Ba2SnS4 [P21/c], As substituting for S (site 1 of 4), 1 in 16 / HSE06@PBE / computed electronic gap between occupied and empty levels 1.343 eV / net spin magnetic moment per cell 1 μB / largest on-site spin moment 0.261 μB